Computed values

Calculations on BaTa2O3(AsO4)2 (R32) with r2SCAN yield an atomic volume of 14.6 Å³ per atom.

Calculations on CaAcGe3 (#63) with r2SCAN yield a ΔH_f of -0.71 eV atom⁻¹.